At the PBEsol level, LaPdGe₂Si [I4mm] shows an incompressibility of 106 GPa. At the MACE-MPA-0 (machine-learned potential) level, HfZrMoNi [P4mm] shows an incompressibility of 141 GPa. According to Stillinger-Weber (force field), Cd4SSe2Te [Amm2] has an incompressibility of 52 GPa. According to PBEsol, Ag₂S (silver sulfide) [Cmcm] has an incompressibility of 33 GPa. According to rVV10, In₂CdF₄ [I4/mmm] has an incompressibility of 35 GPa. At the HSE06 level, PtAg₂Zn₃ [P4/mmm] shows an incompressibility of 106 GPa. At the MACE-MPA-0 (machine-learned potential) level, TaW₂Mo₂C₅ [P3m1] shows an incompressibility of 405 GPa. At the GFN1-xTB (tight binding) level, ordered Sn₀.₇Si₀.₃ [R3m] shows an incompressibility of 61 GPa. At the HSE12 level, HfAuAl [P6₃/mmc] shows an incompressibility of 145 GPa. According to PBEsol, Al₂HfO₅ [C2/c] has an incompressibility of 207 GPa. At the SevenNet-0 (machine-learned potential) level, MgLaScCd [F4̄3m] shows an incompressibility of 49 GPa. According to PBEsol, PdCu₇ [Fm3̄m] has an incompressibility of 173 GPa. At the PBEsol level, CSi₁₃ [R3m] shows an incompressibility of 98 GPa. At the PET-OMAD-S (machine-learned potential) level, SrMg5Sb4 [P-3m1] shows an incompressibility of 41 GPa. According to PET-MAD-S 1.6 (machine-learned potential), NaLiMg2I6 [Cm] has an incompressibility of 13 GPa. According to HISS, Ag₃AsSe₄ [P4̄3m] has an incompressibility of 46 GPa. According to PET-OMat-S (machine-learned potential), MnCrAlB₂ [C2/m] has an incompressibility of 210 GPa. At the PBEsol level, AgZn₂GaTe₄ [I4̄2m] shows an incompressibility of 50 GPa. According to vdW-DF2, YIn₂Al [P4/mmm] has an incompressibility of 44 GPa. At the LDA level, Cs₂MgBrClI₂ [Immm] shows an incompressibility of 21 GPa. At the MACE-MPA-0+D3(BJ) (machine-learned potential) level, Ba₂ZnO₃ [Pnma] shows an incompressibility of 72 GPa. At the PBEsol level, Cs2Be2BrCl5 [Cm] shows an incompressibility of 11 GPa. At the PET-OMAD-S (machine-learned potential) level, Lu₂Si₂O₇ (lutetium pyrosilicate) [C2/m] shows an incompressibility of 141 GPa. According to PBEsol, ordered Mg₀.₂₅Cd₀.₂₅Hg₀.₅S [Pm] has an incompressibility of 59 GPa. According to PBEsol, CdSiF6 [R-3] has an incompressibility of 24 GPa. According to PET-OMAD-S (machine-learned potential), Ag₄Al [Immm] has an incompressibility of 111 GPa. At the rVV10 level, TiZr₂S₂Se₄ [C2/m] shows an incompressibility of 37 GPa. According to PBEsol, Sn2Pb9Si [P3m1] has an incompressibility of 33 GPa. At the PBEsol level, Mg₂ZnC₃N₆ [C2/m] shows an incompressibility of 108 GPa. According to PBEsol, CaPt₂GaGe [I4mm] has an incompressibility of 107 GPa. According to SevenNet-0 (machine-learned potential), Ca₂ZnAsSb [Cmc2₁] has an incompressibility of 39 GPa. According to MACE-MPA-0 (machine-learned potential), CsKTe [P42/mmc] has an incompressibility of 12 GPa.